Computed values

* Cu2LuO4 (I4_1/a): BEEF-vdW calculated band gap 0.0 eV
* I4O3W2 (C2/m): HSE calculated band gap 0.0 eV
* Al4Co6CuNi (I4/mmm): HSE (remark: doubtful: the cell isn't fully relaxed) calculated band gap 0.0 eV
* Cs2SiH2F4 (C2/m), (010) surface, 11.8 Å film: N12-SX calculated band gap 5.1 eV
* As3Mo2 (P2_1/m): r2SCAN+rVV10 calculated band gap 0.0 eV
* GaIr2Ti8(001) surface (C2/m), 11.9 Å thick film: HISS calculated band gap 0.0 eV
* Pd6AgAlGa (Fmm2): SCAN+rVV10 calculated band gap 0.0 eV
* Pt3Sn4 (C2/m): HSE12s calculated band gap 0.0 eV
* Hg3PbSe4 (I-42m): HSE calculated band gap 1.2 eV
* AlGePSr2 (P2_1/m): PBE0-1/3 calculated band gap 1.9 eV
* CuPd3(0001) surface (P6_3/mmc), 4.4 Å thick film: r²SCAN calculated band gap 0.0 eV
* Hf5Zn (P4/mmm), (110) surface, 8.9 Å film: HSE03 calculated band gap 0.0 eV
* Al2In3Ti3, (10-10)-oriented film, slab thickness of about 13 Å, indexed in the ordered cell, Al atoms nearest the surface replaced with Sn: HSE calculated band gap 0.0 eV
* Zr2Nb2Fe4As3P (Pm): HSE03 calculated band gap 0.0 eV
* AsAuCa(11-20) surface (P6_3mc), 8.8 Å thick film: HISS calculated band gap 1.3 eV
* Ag4Au4Pd(001) surface (I4/mmm), 6.0 Å thick film: r²SCAN calculated band gap 0.0 eV